Simulation summary

cyclo[CCCCHCH(O)CH]* + O* → cyclo[CCCCCH(O)CH]* + OH* on Mo(110) was studied in optB88-vdW//rev-vdW-DF2 (remark: not checked against measurements), where its reaction energy with each species adsorbed separately equals 0.99 eV.
CCHCCH2O* + O* -> CCHCCHO* + OH* on Ru (10-11) was studied in optB88-vdW//rev-vdW-DF2 (remark: not checked against measurements), where its reaction energy with each species adsorbed separately equals 0.24 eV.